Computed values

compound, symmetry, system, method, remark, result
"H_i defect in amorphous In-Si oxide, cation ratio In:Si = 5:1", -, mean over sites, r2SCAN + transition-state theory, a learned potential made the glass; not checked against measurements, "log10 proton-transfer rate constant (s⁻¹) at 100 °C, O–H···O → O···H–O, lowest-barrier hop, q = +1 5.1; log10 proton-transfer rate constant (s⁻¹) at 250 °C, O–H···O → O···H–O, lowest-barrier hop, q = +1 7.4; log10 proton-transfer rate constant (s⁻¹) at 400 °C, O–H···O → O···H–O, lowest-barrier hop, q = +1 8.7"
hexagonal boron nitride, -, "O_{N}-Si_{B} complex, at the measured lattice, charge +1, spin 1/2, about Cs symmetry, nucleus: N with 3 B at 1.45 to 1.46 Å, 2.91 Å from the atom with the most spin", r2SCAN on HSE06 geometries, -, quadrupolar coupling constant CQ for nitrogen-14 0.14 MHz; spin density integrated over the atom's Voronoi cell 0.103 electrons
a-In-Zn-O (cation ratio In:Zn = 2:1), -, "O atom (bonded to 1 In and 2 Zn; 3.78 Å from the defect) at interstitial H (charge +1; as a hydroxyl; nearest metals Zn at 2.3 Å, In at 2.6 Å, In at 2.7 Å, In at 2.7 Å and In at 2.8 Å)", r²SCAN, such values missed their lab check; a learned potential made the glass; the structure isn't a minimum in HSE06, nuclear quadrupole coupling constant C_Q of ¹⁷O 4.48 MHz; η (EFG) 0.17
gaseous Ir(MeCp)(CO)2, -, name: dicarbonyl(methylcyclopentadienyl)iridium, binary-encounter-Bethe (BEB) theory on G0W0 levels//ωB97X-D3(BJ), not checked against measurements, total electron-impact ionization cross section at 50 eV 25.7 Å²; total electron-impact ionization cross section at 70 eV 27.3 Å²; total electron-impact ionization cross section at 100 eV 26.8 Å²; total electron-impact ionization cross section at 200 eV 21.6 Å²; total electron-impact ionization cross section at 500 eV 12.9 Å²; total electron-impact ionization cross section at 1000 eV 7.87 Å²
the reactant complex of the gas-phase abstraction Hf(CH3O)4 + CH3 → Hf(CH3O)3(HCHO) + CH4, -, doublet, ωB97X-D3(BJ), -, entropy change from the isolated reactants at 298 K and 1 bar -112.1 J/(mol K); internuclear distance R(Hf–C) of the additional bond between the two reactant fragments 3.05 Å; bond order (Mayer) of the additional Hf···C bonding interaction between the reactants 0.18; Hirshfeld partial charge summed over the first reactant's atoms -0.09 e; integrated spin density on the atoms of reactant 1 0.11
"the aqueous conversion of [Ni(NH2OH)(OH)(H2O)4]⁺ (octahedral, triplet, ligand bound by 1 amine N, protonated at O on N) to [Ni(NH2O)(H2O)4]⁺ (octahedral, triplet, ligand bound by 1 O on N and 1 amine N)", -, "balanced by liquid water; ligand, in any protonation state: hydroxylamine", r2SCAN-D4/SMD//B3LYP-D4 with no outer waters, not checked against measurements, standard Gibbs energy change at 25 °C 27.8 kJ/mol
O interstitial near the amorphous HfO2/amorphous InGa3Zn2O8 interface, -, "5.9 Å into the amorphous InGa3Zn2O8 from interface 1, bonded to 1 Ga + 1 O + 1 Zn at charge 0, bonded to 3 Ga at charge -2", HISS, one site in one model; includes a wider rearrangement of the stack; not converged with the cell's size; its depth differs with its charge; the same calculation in HSE06 missed its lab check, "ε(0/-2) − E_VBM, a-InGa3Zn2O8 2.31 eV"
F replacing one S atom in isolated 1L puckered GeS, -, -, HSE06, "a lower bound, as the guest's own compounds aren't counted; not checked against measurements", "neutral-state formation energy, Ge-rich, relative to F2 gas for F -1.58 eV; neutral-state formation energy, S-rich, relative to F2 gas for F -1.14 eV"
hexagonal titanium, #194, "Ir diffusion via vacancies, on Ti's site, paired with a vacancy of Ti", RPBE on r2SCAN geometries, the same calculation in r2SCAN missed its lab check on differences between solutes; a lower path may be missing, "activation energy for diffusion including vacancy formation, thermal equilibrium vacancies 2.69 eV; diffusion activation energy at constant vacancy concentration 0.60 eV"
ZnTe, F-43m, "Sr on Zn's site, with the pure elements as reservoirs", r2SCAN+rVV10 with HSE06 band edges, not converged with the cell's size; not checked against measurements, defect formation energy E^f for a mid-gap Fermi level -0.99 eV; q minimizing the formation energy E_f(q) at EF = Eg/2 above the VBM 0.00 e
GaN(0001) with an overlayer of Al2O3, -, O atom (bonded to 3 Al at 1.72 to 1.91 Å; 4.0 Å from the defect's centre; 3.4 Å into the amorphous Al2O3 from the interface at the N face (000-1) of GaN) at interstitial H (charge -1; 5.2 Å into the amorphous Al2O3 from the interface at the Ga face (0001) of GaN) in a stack, PBEsol ΔSCF on HSE06 geometries, atoms' shifts narrowly missed their lab check; one small model of the interface; the glass has partly ordered; atoms move off their sites, O 1s chemical shift relative to the same atom in the absence of the defect -1.21 eV; initial-state contribution to the O 1s core-level shift relative to the same atom without the defect -1.25 eV; core-hole screening contribution to the O 1s shift with respect to the same atom in the absence of the defect 0.04 eV
"aqueous cleavage of the Si-H bond of Si(OH)-H on an edge of a ten-atom cage cut from silicon and capped with H, as on a (100) face (a cluster model of silicon) by acid hydrolysis with H3O⁺", -, "3 further explicit waters, etchant at 1 mol/L, direct path with no adduct", ωB97M-V/SMD//B3LYP-D4, "this method missed its lab check; probably too high, as the hydronium must stay beside the bond", ΔG(separated reactants → reactant complex) at 25 °C 28.0 kJ/mol; ΔG(separated reactants → TS) at 25 °C for Si–H rupture accompanied by Si–O formation and H transfer 117.6 kJ/mol; free energy of the product complex with respect to the isolated reactants at 25 °C -36.1 kJ/mol